With DFT (r2SCAN), we obtain for cobalt(IV) oxide (Pbcn) an orientationally averaged coefficient of linear thermal expansion αL at 300 K from fully quasiharmonic r²SCAN calculations of 6.1 10⁻⁶/K, a degree of cancellation of the positive thermal expansivity contribution by negative-γ phonon modes at T = 300 K (r2SCAN meta-GGA) of 0.00 % and a thermal expansion mismatch Δα (r2SCAN mean αL over 300–1000 K vs. 11 × 10⁻⁶/K) of 2.9 10⁻⁶/K. With DFT (r2SCAN), we obtain for Ac2Si2O7(001) surface (P21/c) a surface formation energy of 0.81 J m⁻². With r2SCAN, of the electrons alone, at long wavelengths, we obtain for aluminium oxide hydroxide (R3m) a birefringence δ of 0.065 and a refractive index n of 1.672. In the lab, AlO(OH) (boehmite, Cmcm) shows a refractive index of 1.624 (at 589 nm, single value). In the lab, AlO(OH) (diaspore, Pnma) shows a size of the birefringence of 0.048 (at 589 nm, gamma minus alpha). Calculations on Mg4Ti2O3N3 (P-3m1) with DFT (PBEsol) yield a formation energy from the elements of -2.19 eV per atom.